compound & symmetry & case & method & remark & result \\
\hline
Zr3InB & Pm-3m, #221 & - & DFT-HSE06 & without LO-TO splitting & highest-frequency Γ mode without LO–TO splitting 615 cm-1 \\
ZnCuSnSiAs4 & I-4 & - & DFT-HSE06 & - & electronic density of states near the Fermi level (within about 0.4 eV) 0.289 states/eV per atom; E_mix (ref. Zn2SnSiAs4 and Cu2SnSiAs4, both I-42m) 21.32 meV atom⁻¹ \\
Cu2GeO2 & C2/c, #15 & - & DFT-PBEsol & doubtful & average lattice thermal conductivity at room temperature 1.583 W/mK; directionally averaged lattice thermal conductivity at room temperature without isotope scattering 1.589 W/mK \\
Ru3AgNi2 & P3m1, #156 & - & PET-OMat-S (machine-learned potential) & - & atomic volume 13.6 Å³/atom \\
Pt5Pd3 & R-3m, #166 & - & MS0 & - & atomic volume 14.6 Å³/atom \\
NaMg2AlS4 & I-42m, #121 & (100) in-plane biaxial strain of -1.2% & PET-OMat-S (machine-learned potential) & - & E_strained − E_unstrained 1.234 meV atom⁻¹; average in-plane normal stress (+ tensile, − compressive) -0.715 GPa \\
MgCd3Hg2Se6 & P3m1 & - & N12 & without LO-TO splitting & highest-frequency Γ mode without LO–TO splitting 294 cm-1 \\
Ti3Mo5 & Cmmm & - & r²SCAN+SOC & - & enthalpy of formation -0.07 eV/atom \\